Relaxed structures from a DFT study of interstitial Ge at the 30° Shockley partial in Si (Fd-3m)

They can include metastable forms and reference structures, such as a clean host or a free molecule. Learned potentials proposed many of the starting structures, and made any amorphous part.

The defect in the dipole's cell (GeSi576), relaxed in r2SCAN:
577
Lattice="20.5541 -18.8822 0.9265 19.5229 18.8822 -0.7957 0 0 15.3992" pbc="T T T"
Si 11.994 9.024 -0.316
Si 27.568 9.824 -0.268
Si 16.501 5.886 -0.151
Si 25.385 6.67 -0.18
Si 25.363 9.019 -0.187
Si 14.235 9.802 -0.2
Si 14.261 12.168 -0.175
Si 16.552 3.53 -0.086
Si 23.23 3.53 -0.077
Si 23.175 5.883 -0.128
Si 18.727 6.666 -0.125
Si 18.708 9.023 -0.139
Si 20.931 9.806 -0.136
Si 20.939 12.163 -0.106
Si 16.501 12.949 -0.115
Si 23.159 12.949 -0.133
Si 23.192 15.306 -0.066
Si 21.022 2.741 -0.05
Si 16.558 15.31 -0.041
Si 18.799 16.107 -0.017
Si 12.379 -0.411 0.14
Si 18.916 -0.398 0.079
Si 14.551 0.388 0.067
Si 21.121 0.387 0.057
Si 25.765 -2.742 0.248
Si 12.422 -2.779 0.265
Si 28.093 -6.659 0.404
Si 10.288 -6.035 0.435
Si 10.284 -3.727 0.436
Si 30.333 -3.451 0.444
Si 30.332 -5.842 0.513
Si 8.048 -6.726 0.554
Si 5.876 -2.772 0.67
Si 32.606 -2.749 0.84
Si 5.95 -0.391 0.848
Si 3.785 0.411 0.94
Si 39.536 -0.405 1.064
Si 37.34 0.406 1.113
Si 4.065 2.765 1.163
Si 6.333 3.53 1.243
Si 6.378 5.895 1.319
Si 32.842 -0.444 1.372
Si 33.122 3.616 1.443
Si 33.132 5.954 1.483
Si 8.627 6.647 1.519
Si 30.926 2.834 1.617
Si 28.7 6.72 1.605
Si 28.688 9.058 1.631
Si 10.879 9.834 1.583
Si 9.184 -0.624 1.717
Si 10.95 2.693 1.68
Si 13.138 5.876 1.681
Si 26.507 5.893 1.732
Si 15.359 9.025 1.739
Si 24.254 9.8 1.747
Si 24.35 2.744 1.85
Si 13.175 3.514 1.762
Si 26.549 3.539 1.782
Si 19.844 5.88 1.809
Si 15.369 6.664 1.759
Si 22.061 6.664 1.797
Si 22.039 9.017 1.786
Si 17.591 9.807 1.783
Si 24.254 12.149 1.774
Si 17.608 12.167 1.813
Si 19.837 12.953 1.828
Si 28.852 -0.39 1.924
Si 24.481 0.391 1.933
Si 17.681 2.743 1.861
Si 19.899 3.526 1.865
Si 19.886 15.311 1.9
Si 22.111 16.108 1.883
Si 15.597 -0.4 2.04
Si 22.275 -0.399 1.973
Si 11.245 0.367 2.037
Si 17.802 0.39 2.001
Si 17.974 -16.106 2.098
Si 20.199 -15.316 2.083
Si 20.181 -3.533 2.111
Si 15.726 -2.754 2.127
Si 22.399 -2.751 2.115
Si 20.244 -12.957 2.152
Si 15.824 -12.151 2.205
Si 22.473 -12.175 2.168
Si 15.824 -9.803 2.23
Si 22.49 -9.815 2.197
Si 18.041 -9.021 2.193
Si 24.723 -9.038 2.244
Si 18.018 -6.669 2.18
Si 24.712 -6.676 2.222
Si 13.571 -5.905 2.242
Si 20.236 -5.887 2.169
Si 13.527 -3.552 2.192
Si 26.908 -3.527 2.214
Si 11.388 -9.065 2.348
Si 26.944 -5.89 2.301
Si 9.169 -2.884 2.327
Si 29.134 -2.711 2.298
Si 30.908 0.585 2.347
Si 29.203 -9.853 2.403
Si 11.376 -6.726 2.371
Si 31.456 -6.669 2.47
Si 6.942 -5.955 2.498
Si 6.96 -3.617 2.545
Si 33.707 -5.925 2.673
Si 33.757 -3.563 2.746
Si 7.253 0.365 2.698
Si 36.016 -2.778 2.821
Si 2.711 -0.405 2.856
Si 0.52 0.402 2.908
Si 36.296 -0.421 3.044
Si 34.148 0.412 3.183
Si 7.478 2.706 3.151
Si 34.208 2.786 3.324
Si 32.029 6.72 3.427
Si 9.748 3.432 3.536
Si 29.802 3.699 3.519
Si 9.754 5.823 3.478
Si 29.792 6.013 3.532
Si 11.995 9.024 3.536
Si 11.99 6.644 3.58
Si 27.58 9.816 3.58
Si 14.319 2.734 3.728
Si 27.659 2.764 3.706
Si 16.497 5.881 3.7
Si 23.183 5.883 3.719
Si 18.722 6.664 3.726
Si 25.393 6.674 3.664
Si 18.708 9.022 3.71
Si 25.368 9.025 3.661
Si 14.235 9.803 3.655
Si 20.931 9.808 3.714
Si 14.258 12.17 3.683
Si 20.945 12.165 3.742
Si 16.497 12.951 3.742
Si 23.167 12.952 3.715
Si 27.707 0.396 3.82
Si 21.027 2.742 3.798
Si 16.545 3.523 3.766
Si 23.234 3.529 3.771
Si 16.552 15.311 3.82
Si 23.213 15.31 3.779
Si 18.791 16.106 3.842
Si 18.955 -0.395 3.916
Si 25.532 -0.399 3.904
Si 14.439 0.385 3.947
Si 21.159 0.389 3.893
Si 21.282 -16.113 3.999
Si 16.893 -15.303 4.047
Si 23.523 -15.32 4.023
Si 19.058 -2.749 4.025
Si 12.225 -0.429 4.046
Si 23.578 -12.96 4.096
Si 16.921 -12.948 4.112
Si 19.141 -12.166 4.086
Si 19.149 -9.81 4.114
Si 21.373 -9.03 4.118
Si 21.353 -6.674 4.103
Si 16.904 -5.889 4.105
Si 23.579 -5.896 4.131
Si 16.85 -3.538 4.052
Si 23.528 -3.54 4.063
Si 12.415 -2.774 4.122
Si 25.749 -2.746 4.101
Si 25.821 -12.186 4.161
Si 12.509 -9.831 4.245
Si 25.846 -9.819 4.183
Si 14.714 -9.025 4.165
Si 14.694 -6.677 4.156
Si 28.087 -9.04 4.3
Si 28.095 -6.66 4.252
Si 10.245 -5.914 4.292
Si 10.225 -3.553 4.299
Si 30.348 -3.454 4.287
Si 8.044 -6.721 4.405
Si 30.335 -5.844 4.353
Si 5.916 -2.792 4.513
Si 6.126 -0.429 4.636
Si 32.632 -2.737 4.656
Si 3.916 0.392 4.746
Si 30.935 0.62 4.786
Si 39.5 -0.407 4.958
Si 37.311 0.4 5.023
Si 4.085 2.756 5.004
Si 32.988 -0.406 5.055
Si 6.348 3.519 5.077
Si 6.386 5.888 5.16
Si 33.135 3.623 5.268
Si 33.142 5.959 5.33
Si 30.932 2.883 5.376
Si 8.632 6.645 5.364
Si 10.877 9.839 5.431
Si 10.923 2.679 5.545
Si 13.129 5.865 5.534
Si 28.696 6.725 5.491
Si 28.687 9.061 5.497
Si 13.16 3.498 5.616
Si 26.543 3.547 5.628
Si 26.5 5.9 5.586
Si 15.364 6.654 5.61
Si 22.063 6.664 5.643
Si 15.359 9.016 5.588
Si 22.038 9.017 5.634
Si 17.591 9.803 5.633
Si 24.253 9.799 5.596
Si 24.249 12.147 5.627
Si 28.973 -0.362 5.695
Si 17.686 2.744 5.708
Si 24.345 2.746 5.704
Si 19.901 3.527 5.713
Si 19.846 5.881 5.656
Si 17.612 12.163 5.661
Si 19.841 12.952 5.677
Si 19.895 15.31 5.746
Si 22.122 16.108 5.725
Si 15.631 -0.4 5.845
Si 22.245 -0.401 5.848
Si 17.827 0.392 5.822
Si 24.44 0.392 5.82
Si 20.187 -15.315 5.937
Si 17.96 -16.112 5.957
Si 20.238 -12.957 6.004
Si 22.468 -12.171 6.021
Si 22.489 -9.812 6.047
Si 18.041 -9.021 6.044
Si 18.016 -6.669 6.033
Si 20.233 -5.889 6.022
Si 13.534 -3.554 6.04
Si 20.177 -3.535 5.963
Si 15.731 -2.754 5.969
Si 22.392 -2.753 5.968
Si 11.088 0.347 5.987
Si 15.829 -12.148 6.052
Si 15.825 -9.801 6.081
Si 24.723 -9.033 6.095
Si 24.717 -6.669 6.071
Si 13.576 -5.906 6.085
Si 26.951 -5.879 6.147
Si 26.918 -3.512 6.062
Si 29.155 -2.693 6.134
Si 11.388 -9.066 6.174
Si 11.379 -6.729 6.172
Si 29.203 -9.854 6.251
Si 31.448 -6.66 6.32
Si 9.143 -2.874 6.306
Si 6.936 -5.958 6.354
Si 6.942 -3.621 6.425
Si 33.694 -5.903 6.523
Si 33.733 -3.534 6.601
Si 35.996 -2.768 6.678
Si 2.773 -0.404 6.661
Si 0.579 0.4 6.73
Si 7.088 0.394 6.65
Si 36.171 -0.405 6.933
Si 9.139 -0.621 6.96
Si 7.45 2.723 7.021
Si 33.974 0.418 7.055
Si 34.166 2.783 7.174
Si 9.747 5.828 7.331
Si 32.03 6.722 7.276
Si 9.734 3.44 7.392
Si 29.838 3.579 7.364
Si 29.823 5.93 7.379
Si 11.986 6.646 7.429
Si 11.994 9.025 7.382
Si 27.569 9.822 7.432
Si 27.657 2.772 7.548
Si 16.502 5.884 7.549
Si 25.384 6.675 7.516
Si 25.363 9.022 7.51
Si 14.235 9.804 7.498
Si 14.26 12.171 7.521
Si 27.821 0.423 7.617
Si 14.332 2.734 7.574
Si 21.021 2.741 7.65
Si 16.552 3.529 7.614
Si 23.23 3.531 7.624
Si 23.175 5.884 7.57
Si 18.727 6.666 7.575
Si 18.709 9.022 7.561
Si 20.932 9.806 7.564
Si 20.94 12.163 7.595
Si 23.159 12.949 7.567
Si 16.5 12.951 7.586
Si 23.194 15.306 7.635
Si 25.617 -0.395 7.723
Si 16.557 15.311 7.662
Si 18.799 16.107 7.686
Si 21.291 -16.114 7.841
Si 12.379 -0.411 7.84
Si 18.914 -0.397 7.777
Si 14.551 0.388 7.766
Si 21.117 0.388 7.754
Si 16.866 -15.314 7.901
Si 23.531 -15.323 7.863
Si 23.582 -12.963 7.94
Si 19.134 -12.171 7.938
Si 16.842 -3.536 7.904
Si 23.532 -3.535 7.911
Si 19.05 -2.75 7.877
Si 25.757 -2.744 7.948
Si 16.912 -12.955 7.964
Si 25.825 -12.193 8.006
Si 19.147 -9.813 7.965
Si 25.847 -9.824 8.03
Si 14.709 -9.029 8.016
Si 21.372 -9.03 7.969
Si 14.684 -6.68 8.009
Si 21.356 -6.673 7.952
Si 16.895 -5.889 7.957
Si 23.583 -5.892 7.979
Si 12.422 -2.779 7.965
Si 12.495 -9.815 8.096
Si 28.085 -9.042 8.148
Si 28.089 -6.66 8.103
Si 10.289 -6.035 8.135
Si 10.284 -3.727 8.136
Si 30.326 -3.446 8.145
Si 30.325 -5.838 8.206
Si 8.049 -6.728 8.253
Si 5.877 -2.772 8.37
Si 32.599 -2.727 8.527
Si 5.95 -0.392 8.549
Si 3.786 0.41 8.643
Si 39.541 -0.407 8.778
Si 37.347 0.399 8.834
Si 4.067 2.764 8.862
Si 6.335 3.529 8.942
Si 32.843 -0.39 8.981
Si 6.378 5.894 9.018
Si 33.12 3.611 9.137
Si 33.137 5.95 9.182
Si 8.627 6.646 9.218
Si 30.9 2.913 9.324
Si 28.702 6.719 9.313
Si 28.689 9.057 9.332
Si 10.877 9.836 9.279
Si 9.184 -0.624 9.416
Si 10.951 2.693 9.38
Si 13.138 5.877 9.38
Si 26.504 5.905 9.429
Si 15.359 9.026 9.437
Si 24.255 9.8 9.447
Si 24.355 2.748 9.549
Si 13.175 3.514 9.461
Si 26.552 3.555 9.48
Si 19.845 5.88 9.508
Si 15.369 6.665 9.458
Si 22.062 6.664 9.497
Si 22.039 9.017 9.485
Si 17.591 9.807 9.483
Si 24.255 12.149 9.473
Si 17.608 12.166 9.512
Si 19.837 12.953 9.529
Si 28.805 -0.378 9.616
Si 24.47 0.393 9.632
Si 17.682 2.742 9.561
Si 19.899 3.526 9.565
Si 19.886 15.31 9.602
Si 22.112 16.107 9.583
Si 15.597 -0.4 9.74
Si 22.267 -0.398 9.672
Si 11.245 0.367 9.736
Si 17.803 0.39 9.701
Si 17.966 -16.113 9.797
Si 20.192 -15.318 9.78
Si 20.18 -3.534 9.811
Si 15.726 -2.753 9.827
Si 22.397 -2.751 9.815
Si 30.877 0.631 9.788
Si 20.24 -12.96 9.852
Si 15.824 -12.153 9.905
Si 22.471 -12.177 9.868
Si 15.824 -9.804 9.93
Si 22.488 -9.817 9.896
Si 18.04 -9.023 9.892
Si 24.721 -9.039 9.943
Si 18.018 -6.67 9.879
Si 24.71 -6.677 9.921
Si 13.571 -5.904 9.943
Si 20.235 -5.888 9.869
Si 13.528 -3.551 9.892
Si 26.901 -3.524 9.915
Si 26.941 -5.889 10
Si 9.169 -2.884 10.027
Si 29.125 -2.701 10
Si 29.201 -9.854 10.102
Si 11.389 -9.064 10.051
Si 11.376 -6.726 10.072
Si 31.449 -6.665 10.166
Si 6.943 -5.955 10.197
Si 6.961 -3.617 10.245
Si 33.7 -5.916 10.363
Si 33.741 -3.552 10.436
Si 7.255 0.365 10.397
Si 36.006 -2.775 10.52
Si 2.714 -0.406 10.561
Si 0.524 0.401 10.616
Si 36.257 -0.417 10.753
Si 34.087 0.396 10.878
Si 7.478 2.706 10.851
Si 34.198 2.773 11.024
Si 32.03 6.713 11.128
Si 9.748 3.432 11.236
Si 9.754 5.823 11.177
Si 29.794 6.011 11.244
Si 11.993 9.026 11.233
Si 29.815 3.698 11.26
Si 11.989 6.646 11.278
Si 27.581 9.816 11.281
Si 14.319 2.735 11.427
Si 27.657 2.784 11.401
Si 16.496 5.881 11.399
Si 23.183 5.884 11.419
Si 18.723 6.664 11.425
Si 25.393 6.677 11.365
Si 18.708 9.022 11.41
Si 25.369 9.026 11.361
Si 14.232 9.808 11.35
Si 20.932 9.807 11.413
Si 14.254 12.177 11.377
Si 20.945 12.164 11.442
Si 16.495 12.95 11.44
Si 23.168 12.951 11.415
Si 27.68 0.427 11.515
Si 21.029 2.743 11.498
Si 16.545 3.524 11.465
Si 23.237 3.53 11.471
Si 16.547 15.31 11.515
Si 23.214 15.309 11.479
Si 18.786 16.107 11.54
Si 18.957 -0.395 11.618
Si 25.519 -0.396 11.601
Si 14.439 0.385 11.648
Si 21.16 0.39 11.596
Si 21.281 -16.113 11.695
Si 16.885 -15.311 11.744
Si 23.522 -15.321 11.72
Si 19.058 -2.749 11.726
Si 12.226 -0.429 11.746
Si 16.916 -12.955 11.813
Si 23.577 -12.962 11.795
Si 19.137 -12.169 11.786
Si 19.147 -9.812 11.814
Si 21.371 -9.031 11.818
Si 21.353 -6.674 11.803
Si 16.904 -5.89 11.805
Si 23.579 -5.895 11.831
Si 16.85 -3.538 11.751
Si 23.528 -3.538 11.763
Si 12.416 -2.774 11.822
Si 25.748 -2.741 11.804
Si 25.819 -12.189 11.86
Si 12.511 -9.836 11.946
Si 25.843 -9.822 11.882
Si 14.714 -9.027 11.864
Si 14.694 -6.678 11.855
Si 28.082 -9.045 11.999
Si 28.088 -6.668 11.951
Si 10.245 -5.913 11.992
Si 10.225 -3.553 11.999
Si 30.326 -3.474 11.986
Si 8.045 -6.722 12.105
Si 30.325 -5.858 12.055
Si 5.917 -2.792 12.212
Si 30.863 0.548 12.181
Si 6.129 -0.43 12.336
Si 32.599 -2.776 12.354
Si 3.921 0.392 12.446
Si 39.487 -0.406 12.659
Si 37.294 0.406 12.722
Si 4.084 2.756 12.702
Si 32.893 -0.466 12.759
Si 6.347 3.519 12.776
Si 6.386 5.887 12.86
Si 33.141 3.59 12.981
Si 33.134 5.934 13.03
Si 30.956 2.768 13.101
Si 8.632 6.644 13.063
Si 10.876 9.835 13.132
Si 10.923 2.679 13.245
Si 13.128 5.866 13.233
Si 28.696 6.727 13.195
Si 28.688 9.062 13.198
Si 28.998 -0.377 13.35
Si 13.159 3.499 13.315
Si 26.546 3.551 13.33
Si 26.501 5.902 13.287
Si 15.363 6.657 13.308
Si 22.063 6.664 13.343
Si 15.357 9.02 13.285
Si 22.038 9.016 13.334
Si 17.59 9.803 13.332
Si 24.254 9.797 13.297
Si 24.25 12.146 13.328
Si 17.687 2.744 13.407
Si 24.349 2.747 13.404
Si 19.902 3.527 13.412
Si 19.847 5.881 13.356
Si 17.612 12.162 13.359
Si 19.841 12.952 13.375
Si 19.893 15.31 13.443
Si 22.121 16.108 13.423
Si 15.632 -0.4 13.545
Si 17.828 0.392 13.523
Si 24.448 0.394 13.527
Si 20.19 -15.314 13.633
Si 22.251 -0.4 13.551
Si 17.963 -16.105 13.654
Si 20.24 -12.955 13.704
Si 22.469 -12.17 13.719
Si 22.491 -9.81 13.747
Si 18.039 -9.024 13.744
Si 18.015 -6.671 13.733
Si 20.233 -5.889 13.721
Si 13.534 -3.555 13.74
Si 20.178 -3.535 13.664
Si 15.732 -2.754 13.669
Si 22.395 -2.752 13.669
Si 11.088 0.348 13.687
Si 15.821 -12.157 13.752
Si 15.822 -9.807 13.78
Si 24.725 -9.031 13.795
Si 24.72 -6.666 13.771
Si 13.576 -5.907 13.785
Si 26.955 -5.875 13.847
Si 26.927 -3.506 13.76
Si 29.168 -2.696 13.842
Si 11.389 -9.067 13.873
Si 11.38 -6.73 13.871
Si 29.202 -9.856 13.951
Si 31.444 -6.667 14.023
Si 9.143 -2.874 14.005
Si 6.936 -5.958 14.053
Si 6.942 -3.622 14.124
Si 33.691 -5.914 14.225
Si 33.725 -3.547 14.301
Si 35.986 -2.78 14.373
Si 2.773 -0.405 14.357
Si 0.58 0.401 14.423
Si 7.09 0.394 14.35
Si 36.142 -0.419 14.618
Si 9.14 -0.621 14.661
Si 7.449 2.724 14.721
Ge 31.422 0.493 14.767
Si 33.968 0.521 14.811
Si 34.227 2.843 14.903
Si 9.746 5.828 15.031
Si 32.024 6.715 14.973
Si 9.733 3.44 15.092
Si 29.841 3.555 15.066
Si 29.82 5.915 15.078
Si 11.986 6.645 15.13
Si 27.659 2.766 15.247
Si 27.858 0.417 15.307
Si 14.332 2.735 15.273
Si 25.641 -0.392 15.424
Si 21.291 -16.113 15.539
Si 16.913 -15.266 15.601
Si 23.531 -15.322 15.561
Si 23.583 -12.962 15.639
Si 19.149 -12.149 15.637
Si 16.842 -3.536 15.603
Si 23.538 -3.53 15.611
Si 19.051 -2.75 15.577
Si 16.932 -12.922 15.664
Si 25.826 -12.192 15.705
Si 19.158 -9.798 15.664
Si 25.848 -9.823 15.73
Si 14.707 -9.032 15.715
Si 21.38 -9.02 15.669
Si 14.683 -6.682 15.708
Si 21.362 -6.666 15.652
Si 16.894 -5.89 15.656
Si 23.588 -5.887 15.679
Si 12.494 -9.82 15.794
Si 28.087 -9.04 15.848
